Simulation summary

formula & space group & method & refractive index extrapolated to infinite wavelength & electronic part of the relative permittivity (ε$_{el}$) & n at 589 nm & long-wavelength Δn & Δn(589 nm) & Abbe coefficient \\
\hline
orthorhombic NpZnO$_{4}$ & Cmmm, #65 & r2SCAN shifted to the HSE06 gap & 2.22 & 4.93 & 2.30 & 0.278 & 0.317 & 21 \\